An O atom (of a hydroxyl; neighbours Zn at 2.03 Å (which has 4 O), In at 2.19 Å (5 O), Zn at 2.42 Å (5 O); H at 0.977 Å; 0.98 Å from the defect) at interstitial H (charge +1; as a hydroxyl; nearest metals Ga at 2.3 Å, Zn at 2.5 Å, Zn at 2.5 Å, In at 2.6 Å and Zn at 2.7 Å) in a-InGaZnO4 was studied in r2SCAN meta-GGA (remark: not checked against measurements; a learned potential made the glass; without the cell's charged background, about 0.2 eV higher per unit of positive charge; with the core hole its sign may differ), where its initial-state O 1s binding-energy shift (relative to its element's mean in the defect-free film) equals 0.91 eV and its initial-state O 1s binding-energy shift (relative to the same atom without the defect) equals 1.42 eV. MoO3* → MoO2* + O* on Mo(321) was studied in r2SCAN+rVV10//rev-vdW-DF2 (remark: the same calculation in rev-vdW-DF2 missed its lab check), where its activation barrier from the adsorbed reactant equals 0.09 eV and its energy of the transition state relative to the gas-phase reactant equals -7.89 eV. pseudomorphic W/Zn(0001) (film thickness 1 ML) was studied in r2SCAN+rVV10, where its work function equals 5.69 eV, its shortest distance from the first layer to substrate Zn equals 2.77 Å, its Bader charge per atom of the first layer equals 0.00 e, its magnitude of the top layer's Hirshfeld spin moment per atom equals 0.00 μB and its top layer's d-band centre relative to the Fermi level equals -0.21 eV. Within DFT-LDA, orthorhombic Pca2_1 Hf0.5Zr0.5O2 with Y and Sc on 3.12% and 3.12% of the cation sites and compensating V_O on 1.56% of the O sites (zero stress, single Hf15Zr15YScO63 SQS, lowest-energy unconstrained switching path found, 32 f.u. reversed) (remark: not checked against measurements) is found to have a switching barrier of 35.6 meV per formula unit. Within transition-state theory on ωB97M-V//r2SCAN+rVV10, the reaction Ge2H6(g) + H* → GeH3* + GeH4(g) (exchange with a surface group; the molecule's Ge atom gives one of its own H atoms to the leaving group, and takes the surface's) at a surface Si atom on H-terminated Si(001)-(2×1) under +3.0% biaxial strain (surface supercell of 2.51 nm²) (remark: not checked against measurements) is found to have a log10 of the rate constant of crossing the barrier in s⁻¹ (from the adsorbed state, 800 °C) of 5.3 and a log10 of the rate constant of crossing the barrier in s⁻¹ (from the adsorbed state, 1000 °C) of 6.7. Within harmonic transition-state theory on rev-vdW-DF2, CH3F(ads) → CH3(ads) + F(ads) on Si-terminated tetragonal WSi2(112) (remark: this method missed its lab check on barriers) is found to have a log10 of the forward rate constant in s⁻¹ (200 °C) of 7.6, a log10 of the forward rate constant in s⁻¹ (300 °C) of 8.4, a log10 of the forward rate constant in s⁻¹ (400 °C) of 8.9, a log10 of the backward rate constant in s⁻¹ (300 °C, per site at unit coverages) of -17.3 and a log10 of the reaction probability per collision from the gas (300 °C) of -3.9. Within ωB97M-V//ωB97X-D3(BJ), gaseous VS2 (name: vanadium disulfide) (remark: not checked against measurements; spin-contaminated; not a one-electron transition, so may not be a spectrum's first strong band) is found to have an anion vertical detachment energy of 3.11 eV. Within DFT-LDA, Ca-doped polar orthorhombic Hf0.5Zr0.5O2 (Pca2₁) with Ca on 3.12% of cation sites and charge-compensating vacancies on 1.56% of O sites (film orientation (001), biaxial strain +2%, one Zr16Hf15CaO63 SQS, switching path: uniform, polar ↔ spacer layer swap) (remark: not checked against measurements) is found to have a switching barrier of 23.4 meV per formula unit, an energy of the reversed state relative to the start, with the dopants left in place of 12.3 meV per formula unit and a spontaneous polarization (half the charge switched along c) of 46.6 μC/cm².